First-principles data

- film of Ru(0001) on Ba3P2O8(0001): r2SCAN+rVV10 with HSE06 band edges (remark: this method failed a lab check: a barrier's change between two metals on one substrate) electron barrier 2.87 eV, hole barrier 4.19 eV
- film of Nb3B4(001) on ferroelectric orthorhombic HfO2(100): r2SCAN+rVV10 with HSE06 band edges (remark: this method failed a lab check: a barrier's change between two metals on one substrate) electron barrier 1.77 eV, hole barrier 4.27 eV
- Pmmn Cu3Sn(100) on P63/mmc WSe2(0001): r2SCAN+rVV10 with HSE06 band edges (remark: this method failed a lab check: a barrier's change between two metals on one substrate) electron barrier 0.483 eV, hole barrier 0.932 eV
- P63/mmc Mg(0001) on P212121 BaSiO3(001): r2SCAN+rVV10 with HSE06 band edges (remark: this method failed a lab check: a barrier's change between two metals on one substrate) electron barrier 1.72 eV, hole barrier 4.74 eV
- film of NiSi(011) on Ag3PS4(110): r2SCAN+rVV10 with HSE06 band edges (remark: this method failed a lab check: a barrier's change between two metals on one substrate) electron barrier 0.935 eV, hole barrier 1.36 eV
- film of Ag(100) on Y2SiO5(10-1): r2SCAN+rVV10 with HSE06 band edges (remark: this method failed a lab check: a barrier's change between two metals on one substrate) electron barrier 2.62 eV, hole barrier 3.94 eV
- P21/c Pt5Se4(001) on I-42d ZnSnP2(110): r2SCAN+rVV10 with HSE06 band edges (remark: this method failed a lab check: a barrier's change between two metals on one substrate) electron barrier 1.09 eV, hole barrier 0.625 eV
- film of cubic TaN(100) on SiO2(001) (P41212): r2SCAN+rVV10 with HSE06 band edges (remark: this method failed a lab check: a barrier's change between two metals on one substrate) electron barrier 3.15 eV, hole barrier 4.40 eV
- Fm-3m Al(100) on Pm-3m KZnF3(100): r2SCAN+rVV10 with HSE06 band edges (remark: this method failed a lab check: a barrier's change between two metals on one substrate) electron barrier 1.94 eV, hole barrier 4.44 eV
- film of Au(111) on AgInTe2(110), coincidence cell 2: r2SCAN+rVV10 with HSE06 band edges (remark: this method failed a lab check: a barrier's change between two metals on one substrate) electron barrier 0.217 eV, hole barrier 0.579 eV
- TiN(001) on LiNbO3(11−20) (lithium niobate structure): r2SCAN+rVV10 with HSE06 band edges electron barrier 0.861 eV
- Fm-3m Al(110) on Fm-3m Rb2O(110), fit 3: r2SCAN+rVV10 with HSE06 band edges (remark: this method failed a lab check: a barrier's change between two metals on one substrate) electron barrier 0.344 eV, hole barrier 2.40 eV
- Mo(110) bonded to SrHfO3(001): r2SCAN+rVV10 with HSE06 band edges electron barrier 1.42 eV
- PdIn on Ga2AsP(001): r2SCAN with HSE06 band edges (remark: this method failed a lab check: a barrier's change between two contacts on one III–V crystal; this method failed a lab check: a barrier's change between two nitrides or other such compounds on Si or Ge) electron barrier 1.14 eV, hole barrier 0.667 eV
- film of Ru(0001) on Ba2NF(0001): r2SCAN+rVV10 with HSE06 band edges (remark: this method failed a lab check: a barrier's change between two metals on one substrate) electron barrier 1.25 eV, hole barrier 0.591 eV
- Sb on CdTe(110): r2SCAN with HSE06 band edges (remark: this method failed a lab check: a barrier's change between two contacts on one III–V crystal; this method failed a lab check: a barrier's change between two nitrides or other such compounds on Si or Ge) electron barrier 0.393 eV, hole barrier 0.850 eV [measured: Sb on CdTe: Schottky barrier for electrons = 0.76 eV (300 K, n-type; average where reported values spread), Schottky barrier for holes = 0.97 eV]
- RhSi on In2AsP(001): r2SCAN with HSE06 band edges (remark: this method failed a lab check: a barrier's change between two contacts on one III–V crystal; this method failed a lab check: a barrier's change between two nitrides or other such compounds on Si or Ge) electron barrier -0.00827 eV, hole barrier 0.759 eV
- Cu(001) bonded to MgO(001): r2SCAN+rVV10 with HSE06 band edges electron barrier 3.59 eV
- a-Si2Y2O7/4H-SiC interface: r2SCAN with hybrid band edges (remark: a learned potential made the glass; this method failed a lab check: barrier for electrons) electron barrier 1.43 eV
- Fe(110) bonded to CaF2(111): r2SCAN+rVV10 with HSE06 band edges electron barrier 3.44 eV
- Pm-3n V3Sb(111) on P-3m1 Hf2N2S(0001): r2SCAN+rVV10 with HSE06 band edges (remark: this method failed a lab check: a barrier's change between two metals on one substrate) electron barrier 0.138 eV, hole barrier 1.61 eV
- GaAs(001) contacted by Os: r2SCAN with HSE06 band edges (remark: this method failed a lab check: a barrier's change between two contacts on one III–V crystal; this method failed a lab check: a barrier's change between two nitrides or other such compounds on Si or Ge) electron barrier 0.484 eV, hole barrier 0.741 eV
- film of Ni3Se2(10-11) on MgSb2O6(100): r2SCAN+rVV10 with HSE06 band edges (remark: this method failed a lab check: a barrier's change between two metals on one substrate) electron barrier 0.164 eV, hole barrier 3.11 eV
- film of Ag(111) on Li2Se(111): r2SCAN+rVV10 with HSE06 band edges (remark: this method failed a lab check: a barrier's change between two metals on one substrate) electron barrier 1.85 eV, hole barrier 1.83 eV